compound; space group; case; theory; remark; result
intermetallic FePt4Pd3; I4/mmm; -; SOGGA; -; volume 14.3 Å³/atom
ZrGe (zirconium germanide); Pnma; -; PET-MAD-S 1.6 (machine-learned potential); -; formation energy -0.88 eV/atom
fluorite-type PtAl2; -; -; DFT (PBEsol); -; "density of states within about 0.4 eV of the Fermi level 0.393 states/eV per atom; shear modulus (Hill average) 41.62 GPa; Young's modulus (Hill average) 113.5 GPa; elastic constant C11 185.8 GPa; elastic constant C12 115.6 GPa; elastic constant C44 46.63 GPa"
As4 Be1 Ge2 Hg1; I-4; -; WC; doubtful: the gap is so narrow that the bands may be crossed or inverted; calculated band gap 0.08 eV
intermetallic TiCrAu10; Pmma; m/n superlattice, m = 2, n = 2; BLYP; -; net magnetic moment 0.39 μB/atom
Ba1 La2 N2 O2 Sr1; R3m; m/n superlattice, m = 1, n = 1; HSE06 hybrid DFT; -; calculated band gap 2.15 eV
As1 P1 Pd1 Y1; P4/nmm; -; MS1; doubtful: it includes the strain energy of another functional's geometry; formation energy -0.96 eV/atom
Zn2GaMg; C2/m; -; r2SCAN-L; doubtful: it includes the strain energy of another functional's geometry; formation energy 0.00 eV/atom
Br1 Lu1 O1; -; free-standing 2D crystal; rVV10; -; formation energy -3.06 eV/atom
intermetallic PtMg3; Pm-3m; -; HSE06 hybrid DFT; -; calculated band gap 0.00 eV
Sc2Se3 (scandium selenide); -; free-standing 2D crystal; N12-SX; -; electron affinity 4.51 eV
CoNi3Se2S2; P-42m; 2 + 2 superlattice; PET-OMat-S (machine-learned potential); -; formation energy -0.30 eV/atom
F2 S1 Sc2 Se1; P4mm; m/n superlattice, m = 1, n = 1; DFT (PBEsol); -; mean electron effective mass 0.45 m_e
HfFeIr2Co2Ga2; P-4m2; -; r2SCAN-L; doubtful: it includes the strain energy of another functional's geometry; formation energy -0.44 eV/atom
intermetallic PrNi2In; Pmma; -; DFT (PBEsol); -; net magnetic moment 0.50 μB/atom
Ge1 O1 Pt1; Pca2_1; -; WC; doubtful: it includes the strain energy of another functional's geometry; formation energy -0.84 eV/atom
intermetallic YPtNiIn; P6_3mc; -; HSE06 hybrid DFT; -; calculated band gap 0.00 eV
BaCaO4; Cmmm; 1 + 1 superlattice; HSE06 hybrid DFT; -; formation energy -1.85 eV/atom
Bi1 Gd4 O4 Sb1; Pmmn; m/n superlattice, m = 2, n = 2; r2SCAN meta-GGA; -; volume 20.5 Å³/atom
IrGe (iridium germanide); P6_3/mmc; -; DFT (PBEsol); -; density of states within about 0.4 eV of the Fermi level 0.352 states/eV per atom
Ge1 Nb2 Si1 Ta1; Cmmm; m/n superlattice, m = 2, n = 2; r2SCAN meta-GGA; -; formation energy -0.58 eV/atom
Mn1 Ni1 S1 Se1; P-4m2; m/n superlattice, m = 4, n = 4; r2SCAN+rVV10; -; formation energy -0.38 eV/atom
ScGaNb2O8 (scandium gallium niobium oxide); P2; m/n superlattice, m = 1, n = 1; LAK; doubtful: it includes the strain energy of another functional's geometry; formation energy -3.07 eV/atom
B2 C1 La2 N1 Rh2; P4mm; m/n superlattice, m = 1, n = 1; r2SCAN meta-GGA; -; volume 14.4 Å³/atom